## YSc2Ti3Pt3 [Amm2]
SevenNet-l3i5 (machine-learned potential) results
S-wave velocity of the polycrystalline material: 1.501 km s⁻¹
θ_D^el: 188.2 K

## K4NaAt5 [R-3m]
r²SCAN+rVV10 results
heat of formation: -1.63 eV/atom

## Ta4FeCu [P4/mcc], Cr substituting for Fe, 1 in 4
PBEsol results
substitution energy: 1.01 eV

## tetragonal InPd2Gd2 [P4/mbm]
PBEsol+SOC results
magnetic moment: 2.82 Bohr magnetons per atom

## tetragonal AlPd14Hf [P4/mmm], neutral Pd vacancy (V(Pd)) (site 5 of 5), relative to the pure elements, supercell of 32 atoms
MS-B86bl results
remark: doubtful: it includes the strain energy of another functional's geometry
formation energy: 1.63 eV

## monoclinic In5ZnTe8 [C2], neutral F interstitial (F(i)), relative to the pure elements, supercell of 28 atoms
SevenNet-0 (machine-learned potential) results
formation energy: -2.82 eV

## orthorhombic PbRb2O3 [Pnma]
PBEsol results
calculated gap between the highest occupied and lowest unoccupied levels: 1.427 eV

## Sc5Si2Sb [Fmmm], neutral Sc vacancy (4-fold site), 32-atom cell, from the pure elements
PET-MAD-S 1.6 (machine-learned potential) results
formation energy: 1.88 eV

## orthorhombic Ga2AlCu2Sc [Cccm]
HSE06 results
DOS near E_F (about ±0.4 eV): 0.244 states/eV per atom
highest Γ-point phonon frequency of the simulation cell: 418.3 1/cm

## monoclinic SnAg5Mg6 [C2/m], neutral Ag vacancy (V(Ag)) (site 3 of 3), relative to the pure elements, supercell of 24 atoms
AM05 results
remark: doubtful: it includes the strain energy of another functional's geometry
formation energy: 0.74 eV

## tetragonal PtRh [I41/amd], neutral Pt-on-Rh antisite defect (Pt(Rh)), in the platinum-rich limit, using a cell of 32 atoms
rev-vdW-DF2 results
remark: doubtful: it includes the strain energy of another functional's geometry
formation energy: 0.05 eV

## gadolinium tritelluride, I substitutional on Te (I(Te)) (6-fold site) in a sheet, sublattice concentration 1/24
r2SCAN results
DOS near E_F (about ±0.4 eV): 0.240 states/eV per atom
net magnetic moment of the simulation cell (spin only): 55.73 Bohr magnetons
highest spin magnetic moment among all atomic sites: 7.082 Bohr magnetons